DFT results

Task: estimate the DFT (r2SCAN) result for B2 YZn.
Answer: N(EF) 0.95 per eV per atom

Task: estimate the DFT (r2SCAN) result for PtGe2 in Pnnm.
Answer: product of resistivity and electron mean free path along the least favourable axis 19.8 ×10⁻¹⁶ Ω m²

Q: What does r²SCAN+rVV10 give for Sc3PoI7 in P3m1?
A: The E_form is -1.4 eV atom⁻¹.

Task: estimate the hybrid DFT (HSE06) result for CsNaTeCl6 in P312.
Answer: calculated min. direct gap 3.99 eV, calculated fundamental gap including spin–orbit effects 3.55 eV and calculated SOC-corrected minimum direct gap 3.61 eV

Task: estimate the r²SCAN+U result for Ra2Ce2O5 in Pbam.
Answer: net spin moment 0.0 μB/atom

Task: estimate the hybrid DFT (HSE06) result for Ac2UAs2N2 in C2/m.
Answer: calculated bandgap 1.3 eV

Q: What does r²SCAN+U give for YCoF6 in C2?
A: The bulk modulus B0 is 46 GPa.

Task: estimate the DFT (r2SCAN) result for Sr2MgNi4Ge3 in P-4m2.
Answer: plasma frequency 4.01 eV, vF,rms 4.09 ×10⁵ m/s, ρ0λ product 13.3 ×10⁻¹⁶ Ω m², minimum plasma frequency 3.21 eV, highest plasma frequency ωp in any direction 4.35 eV and ρ × λ (best axis) 11.0 ×10⁻¹⁶ Ω m²

Task: estimate the DFT (r2SCAN) result for Sr5Ga2N4 in Cmce.
Answer: bulk modulus B0 57 GPa

Q: What does DFT (r2SCAN) give for Ag7S2F2 in C2/m?
A: The reflectance dip wavelength is 670 nm and the dip reflectivity R_dip is 23 %.

Q: What does r²SCAN+rVV10 give for WMo3Te2Se6 in P3m1?
A: The electron effective mass mn* (density of states) is 2.1 m₀, the effective density of states at the conduction band edge at room temperature is 7.5e+19 cm^-3, the spacing of the two lowest CBs is 0.00 eV, the mh* is 0.95 m₀, the m*_DOS,h is 2.4 m₀ and the valence band effective density of states Nv at room temperature is 9.5e+19 cm^-3.

Task: estimate the DFT (r2SCAN) result for the 99Ru Mössbauer spectrum of ZrV2Ru3 in P4/mmm.
Answer: mean isomer shift δ with respect to metallic ruthenium 0.08 mm/s

Q: What does DFT (r2SCAN) give for Rb2KIF6 in P-1?
A: The me* is 3.10 m₀.

Task: estimate the hybrid DFT (HSE06) result for Rb2CaIrO6 in Fm-3m.
Answer: magnitude of the largest Ir magnetic moment within atomic spheres 0.37 Bohr magnetons

Q: What does GW (G0W0 from r²SCAN) give for BaAg2SiSe3S in P1?
A: The calculated min. direct gap is 1.96 eV, the Z(VBM) is 0.78, the Z_CBM is 0.80, the calculated fundamental gap including spin–orbit effects is 1.57 eV and the calculated SOC-corrected minimum direct gap is 1.95 eV.

Q: What does DFT (r2SCAN) give for Pt6AgZn10 in P-31m?
A: The product of resistivity and electron mean free path along the least favourable axis is 13.2 ×10⁻¹⁶ Ω m².